At the DFT-r2SCAN level, an O atom (bonded to 2 In, 1 Ga and 1 Zn; 2.69 Å from the defect) at an O vacancy with one H 2.3 Å away (charge -1; as H on metal; the missing O was bonded to 2 In and 1 Ga; the metals nearest to the vacant site are Ga at 1.4 Å, In at 1.8 Å, In at 2.2 Å, Ga at 3.3 Å and Zn at 3.5 Å) in a-InGaZnO4 model prepared by cooling at 3 K/ps (remark: such values missed their lab check; a learned potential made the glass; metals trap two of the electrons, and in HSE06 such forms are almost never as stable as charge +1) shows a nuclear quadrupole coupling constant C_Q of ¹⁷O of -2.28 MHz and a η_Q of 0.62.

According to transition-state theory with Eckart tunneling on ωB97M-V//ωB97X-D3(BJ), the gas-phase ligand-exchange reaction ReF6 + TiCl4 → ReClF5 + TiCl3F (remark: not checked against measurements; strong spin-orbit coupling is left out) has a base-10 logarithm of the limiting high-pressure rate constant k_∞ in cm³ molecule⁻¹ s⁻¹ at 100 °C of -22.8, a base-10 logarithm of the limiting high-pressure rate constant k_∞ in cm³ molecule⁻¹ s⁻¹ at 200 °C of -21.1, a base-10 logarithm of the limiting high-pressure rate constant k_∞ in cm³ molecule⁻¹ s⁻¹ at 300 °C of -20.1 and a base-10 logarithm of the limiting high-pressure rate constant k_∞ in cm³ molecule⁻¹ s⁻¹ at 400 °C of -19.3.

At the HSE06 ΔSCF on r²SCAN+rVV10 geometries level, a surface O atom (bonded to 2 Ga, and to Si of the adsorbate; level with the adsorbate-free surface's top heavy atom) beside reacted SiH4 (split into SiH3 (on O) and H (on Ga)) on clean β-Ga2O3(010) surface (coverage 0.73 × 10¹⁴ cm⁻²) (remark: its lab check passed, but had no case like this; the surface is metastable, as it has a lower form; other products may be lower) shows an O 1s core ionization energy (relative to the vacuum level of the surface with no adsorbate, calibrated using one experimental peak) of 537.35 eV and an O 1s binding energy shift relative to the substrate peak of 1.06 eV.

According to HSE06 on r²SCAN geometries, an O atom (bonded to 2 Ga and 1 Zn; 2.90 Å from the defect) at interstitial H (charge +1; as a hydroxyl; nearest metals Zn at 2.4 Å, Ga at 2.5 Å, Ga at 2.5 Å, In at 2.7 Å and In at 2.8 Å) in a-InGaZnO (In:Ga:Zn = 1:4:1) (remark: such values missed their lab check; a learned potential made the glass) has a nuclear quadrupole coupling constant C_Q of ¹⁷O of 5.43 MHz.

According to DFT-r2SCAN, an Mg atom inserted into amorphous Y2O3 (q = +2, average of the lowest-energy sites of the cells) (remark: a learned potential made the glass) has a Bader charge of Mg of 1.73 e and a total magnetisation of 0.0 μ_B.

At the HSE06//r²SCAN+rVV10 level, hydroxylated monoclinic ZrO2(001) with a bridging OH coverage of 7.5 per nm², in which 1.9 OH per nm² have been replaced by F (1.07 nm² slab cell) shows a vacuum potential energy step change from the unmodified surface, relative to the deep-slab potential of 0.31 eV.

According to DFT-r2SCAN, a near-interface V_O–H defect in the a-Al2O3/β-Ga2O3(-201) stack (β-Ga2O3, 6.0 Å from interface 1) (remark: one site in one model; the passivant doesn't stay bonded at the defect; its depth differs with its charge; this method missed its lab check) has a bond length O-H (q = +3) of 0.982 Å, a harmonic O-H bond-stretching frequency, q = +3 of 3417 cm⁻¹, an anharmonic O–H stretching frequency, charge state +3 of 3156 cm⁻¹, a harmonic ω(O-D) at charge state +3 of 2488 cm⁻¹ and an anharmonically corrected O-D stretch wavenumber for charge state +3 of 2350 cm⁻¹.

According to r²SCAN+rVV10, the reaction Al-N + H2S → Al-SH + H-N of one molecule with one Al-N bond in non-crystalline AlN (at one 1.81 Å bond picked for a low transition state and for a low product, with the attacked Al bonded to 4 N, and the leaving N to 4 Al at angles of 86°, 109° and 126° to the bond) (remark: this method missed its lab check on reaction energies; a learned potential made the glass; other bonds change too; the search is unsure in glasses with a metal; the attacked bond doesn't fully break) has a ΔE_rxn (vs. free molecule + empty glass, negative = favourable) of 0.27 eV.

According to DFT-HSE06, a Ge dangling bond (backed by two Si and one Ge) with N in place of the Ge near the interface of SiO2 on relaxed Si0.75Ge0.25(001) (located in Si0.75Ge0.25, interface 1 at a distance of 0.9 Å) (remark: one site in one model; one charge is only metastable; this method missed its lab check) has an ε(0/-1) − E_VBM, Si0.75Ge0.25 of 1.39 eV, an ε(0/-2) − E_VBM, Si0.75Ge0.25 of 1.34 eV and an ε(-1/-2) − E_VBM, Si0.75Ge0.25 of 1.29 eV.

At the DFT-HSE06 level, interstitial vanadium (V, which isn't a vacancy) in zinc-blende SiGe [F-43m] (an ordered alloy, charge 0, spin 1/2, about C3v symmetry, nucleus: Si with 4 Ge at 2.40 Å, 8.21 Å from the atom with the most spin, mean of 6 alike) (remark: the ground state is unsure) shows a net unpaired spin inside the atomic Voronoi polyhedron of -0.003 electrons, a l = 0 projected spin population in the atom's PAW sphere of -0.001 electrons and a p-orbital spin population in the atom's PAW sphere of -0.001 electrons.

According to DFT-PBEsol, sulfur-alloyed rutile TiO2 containing 1 S in place of O per 16 formula units (stress-free, space group Fmm2, the ideal rutile cell's axes a ≤ b) (remark: not checked against measurements; the rutile cell can't hold a distortion that may lower it; the cell is polar, so this may be a frozen ferroelectric's response; undoped rutile TiO2 comes out much too soft; includes local shifts around the defects) has an ionic polarization calculated from formal charges of 4.8 μC/cm².

According to rev-vdW-DF2, the reaction Hf(HN(CH3)2)(N(CH3)2)2(NH2)* → Hf(N(CH3)2)2(NH2)* + HN(CH3)2* on Hf/N-terminated HfN(100) (remark: this method puts whole depositions too far uphill) has a surface reaction energy ΔE, each adsorbate in its own cell of -0.03 eV.